Simulation summary

DFT-r2SCAN predicts that Hf2TaN4 in Fd-3m has a field gradient Vzz (Hf) of -1.31 ×10²¹ V/m², a field gradient's asymmetry (Hf) of 0.00, a quadrupole coupling size (Hf) of 107 MHz, a highest NQR line (Hf) of 22.9 MHz, a field gradient Vzz (Ta) of 0.00 ×10²¹ V/m² and a field gradient Vzz (N) of 0.52 ×10²¹ V/m². r2SCAN+rVV10 predicts that C12H12Cu2O4S4 in P21/c has a field gradient Vzz (Cu) of 1.95 ×10²¹ V/m², a field gradient's asymmetry (Cu) of 0.96, a quadrupole coupling size (Cu) of 10.4 MHz and a highest NQR line (Cu) of 5.92 MHz. DFT-r2SCAN gives Hf2Be2Tl in Cmmm a field gradient Vzz (Hf) of -3.08 ×10²¹ V/m², a field gradient's asymmetry (Hf) of 0.86, a quadrupole coupling size (Hf) of 251 MHz, a highest NQR line (Hf) of 49.6 MHz, a field gradient Vzz (Be) of 0.30 ×10²¹ V/m² and a field gradient's asymmetry (Be) of 0.18. r2SCAN+rVV10 gives Y4CAs in C2/c a field gradient Vzz (C) of -0.28 ×10²¹ V/m², a field gradient's asymmetry (C) of 0.50, a field gradient Vzz (As) of -4.99 ×10²¹ V/m², a field gradient's asymmetry (As) of 0.37, a quadrupole coupling size (As) of 37.5 MHz and a highest NQR line (As) of 19.2 MHz. r2SCAN+rVV10 gives Sr5Ge2P6 in Pbam a field gradient Vzz (Ge) of -4.84 ×10²¹ V/m², a field gradient's asymmetry (Ge) of 0.74, a quadrupole coupling size (Ge) of 22.9 MHz and a highest NQR line (Ge) of 3.65 MHz. r2SCAN+rVV10 predicts that Ga2Te5 in C2/m has a field gradient Vzz (Ga) of -4.33 ×10²¹ V/m², a field gradient's asymmetry (Ga) of 0.24, a quadrupole coupling size (Ga) of 17.9 MHz and a highest NQR line (Ga) of 9.03 MHz. r2SCAN+U gives kröhnkite-type Na2Fe(SO4)2·2H2O a field gradient Vzz (Na) of -1.16 ×10²¹ V/m², a field gradient's asymmetry (Na) of 0.41, a quadrupole coupling size (Na) of 2.91 MHz, a highest NQR line (Na) of 1.50 MHz, a field gradient Vzz (Fe) of 20.9 ×10²¹ V/m² and a field gradient's asymmetry (Fe) of 0.53. DFT-r2SCAN gives Zr3Co2Zn in P4/mmm a field gradient Vzz (Co) of -0.55 ×10²¹ V/m², a field gradient's asymmetry (Co) of 0.00, a quadrupole coupling size (Co) of 5.60 MHz, a highest NQR line (Co) of 1.20 MHz, a field gradient Vzz (Zn) of 0.59 ×10²¹ V/m² and a field gradient's asymmetry (Zn) of 0.00.